{"compound": "antimony at the Σ3 (110) twist boundary in body-centered cubic molybdenum", "system": "solute swapped for a Mo atom 1.2 Å from the plane of the boundary, one per 0.84 nm² of boundary area", "method": "DFT (r2SCAN)", "remark": "this method missed its lab check", "energy of the segregated solute minus that of the solute on a substitutional site in bulk Mo [eV]": -0.20}